First-principles data

PBE0-1/3 gives a neutral Se$_{S}$ center (site 2 of 2) in Mo$_2$S$_2$SeTe in P$\bar{6}$m2 (periodic cell with 36 atoms) a calculated widest band gap in the vicinity of the Fermi level of 1.888 eV and a calculated gap between the highest occupied and lowest unoccupied levels of 1.888 eV.
vdW-DF-cx predicts that a neutral Se$_{Po}$ center (site 2 of 2) in Cs$_3$PoSe in P$\bar{6}$ (30-site supercell, all Δμ = 0 relative to the elemental phases) (remark: doubtful: it includes the strain energy of another functional's geometry) has a formation energy E$_f$ of -0.40 eV.
HSE06 hybrid DFT gives Bi substituting for Te (next to 3 Cd and 1 Mg) in MgCd3HgTe5 in R3m (1 in 20) a calculated gap between the highest occupied and lowest unoccupied levels of 0.000 eV.
HSE06 hybrid DFT predicts that a thin (110)-oriented layer of ScAg$_8$Zn$_2$ (thickness: approx. 8 Å, indexing: ordered cell) has a work function Φ of 4.24 eV.
MS0 predicts that CaLaPdCu in Pm has an electronic DOS in a window of about ±0.4 eV centered on the Fermi energy of 0.640 states/eV per atom.
PET-OMat-S (machine-learned potential) predicts that Ge substituting for As (site 1 of 2) in Ga5N2As2Sb in R3m (1 in 8) has a substitution energy of 0.85 eV.
DFT (PBEsol) predicts that a Ga$_{Au}$ center in ZrAuGe$_2$ in C2/m (substituted fraction x = 1/8) has an electronic DOS in a window of about ±0.4 eV centered on the Fermi energy of 0.397 states/eV per atom.
r2SCAN meta-GGA predicts that a neutral Sb$_{Ag}$ center in Pd$_6$AgSb in P4/mmm (32-site supercell, all Δμ = 0 relative to the elemental phases) has a formation energy E$_f$ of -1.55 eV.
vdW-DF2 predicts that the (110) facet of Zr$_3$Ti$_2$Ag in P4/mmm (8.7 Å thick film) has a calculated energy gap of 0.00 eV.
r2SCAN meta-GGA gives KNi2TeSe in Cmcm an average volume per atom of 22.0 Å3/atom.
r2SCAN+rVV10 gives Au substituting for Rh (10-fold site) in YRh4Ga6 in P-6m2 (1 in 12) (remark: doubtful: it includes the strain energy of another functional's geometry) a substitution energy of 0.63 eV.
r2SCAN+D3(BJ) predicts that the (001) facet of Hf$_5$Bi$_4$ in I4/m (7.6 Å thick film) has a specific surface energy of 1.45 J m⁻².
BLYP predicts that a thin (001)-oriented layer of La$_3$Ni$_3$Ge$_2$ (thickness: approx. 8 Å, indexing: ordered cell) has a work function Φ of 3.12 eV.
r2SCAN meta-GGA gives a neutral As$_{Li}$ center in K$_2$LiAs in Cmcm (periodic cell with 32 atoms) an average nearest-neighbor outward relaxation at the defect site of -0.027 angstrom and a maximum change in position of a host atom of 0.346 angstrom.
HSEsol predicts that the (001) facet of Y$_5$GeTe$_4$ in I4/m (6.0 Å thick film) has a calculated energy gap of 0.00 eV.
r2SCAN+SOC predicts that a Sn$_{Si}$ center in HfNi$_4$Si$_2$ in P4$_2$/mnm (substituted fraction x = 1/8) has an electronic DOS in a window of about ±0.4 eV centered on the Fermi energy of 0.714 states/eV per atom.